Simulation summary

With WC, we obtain for neutral palladium on the antimony site (PdSb) (4-fold site) in tetragonal Ag1 Ca2 Pd4 Sb3 (P-4m2) (30-atom cell, from the pure elements) (remark: doubtful: it includes the strain energy of another functional's geometry) a defect formation energy of 1.5 eV.

Calculations on Ru5Pt3Al8 (Pm-3m) with r²SCAN yield an energy of mixing from RuAl and PtAl in the Pm-3m structure of -146.1 meV/atom.

With GGA-PBEsol, we obtain for a (010) thin film of Fe5 Ni1 (about 15 Å thick ({110} on the underlying cubic axes)) (remark: not the ground state; doubtful) a work function of 4.1 eV.

With SOGGA, we obtain for a neutral gold vacancy (VAu) (next to 2 Au, 4 In and 2 Sb) in monoclinic Au2 In1 Sb1 (Pm) (32-atom cell) a density of states within about 0.4 eV of the Fermi level of 0.406 states/eV per atom.

Calculations on the neutral copper self-interstitial (Cu_i) in monoclinic As2 Au1 Cu1 K4 (C2/m) (32-atom cell) with r²SCAN+SOC yield a computed widest gap near the Fermi level of 0.939 eV and a computed gap between filled and empty levels of 0.000 eV.

Calculations on the orthorhombic Fe2 La1 N1 P1(100) surface (Cmcm) (5.6 Å film) with r²SCAN+rVV10 yield a surface energy of 2.1 J/m².

With HISS, we obtain for the orthorhombic Ag2 Ca1 Se4 Si1(100) surface (I222) (10.6 Å film) an electron affinity of 4.2 eV.

Calculations on monoclinic Hf1 Se4 Ta1 Te2 Zr1 (Cm) with rVV10 yield a volume of 27 Å³ per atom.

With HSE, we obtain for the (001) surface of ZrCo4P2 (P42/mnm) (8.7 Å film) a net moment of 0.9 μB per atom.

With r²SCAN, we obtain for the monoclinic As1 Au1 Te4(010) surface (C2/m) (6.3 Å film) an electron affinity of 5.0 eV.

Calculations on the monoclinic B1 N2 Sc1(001) surface (C2/m) (4.9 Å film) with r²SCAN yield an electron affinity of 4.5 eV.

Calculations on a silicon substitutional on phosphorus (SiP) (4-fold site) in rhombohedral P3 Rb1 Zn4 (R-3m) (1 in 12) with TASK (remark: doubtful: the moment doesn't fit the electron count, so bands are partly filled on this k-mesh) yield a net spin moment of the cell of 0.560 μB and a largest spin moment on one atom of 0.090 μB.

With mBEEF, we obtain for a neutral O vacancy (site 4 of 4) in Sr3NbTi2O9 (Cmmm) (30-atom cell, from the pure elements) (remark: doubtful: it includes the strain energy of another functional's geometry) a defect formation energy of 6.6 eV.

With LDA+U, we obtain for a germanium substitutional on vanadium (Ge_V) in cubic Al1 O4 V1 (F-43m) (1 in 4) (remark: doubtful) a net spin moment of the cell of 0.202 μB and a largest spin moment on one atom of 0.037 μB.

With LDA, we obtain for tetragonal B2 La2 N2 Ni1 Rh1 (P-4m2) a density of states within about 0.4 eV of the Fermi level of 0.312 states/eV per atom.

With r²SCAN, we obtain for the vacancy-ordered double perovskite Cs2TeCl6(111) surface (Fm-3m) (6.0 Å film) a mean distance to the nearest neighbour of 2.790 Å, a distance between the film's outermost nuclei of 2.922 Å and a shortest distance between two atoms of 2.558 Å.